formula & symmetry & system & method & remark & enthalpy relative to the Pm-3m phase [meV/atom] \\
\hline
rhombohedral BaTiO$_{3}$ & R3m & P = 4 GPa & rigid-ion Morse (force field) & - & 0.00 \\
CsHgBr$_{3}$ & I4/mcm & P = 0.5 GPa & PBE+D3 & doubtful & 1.21 \\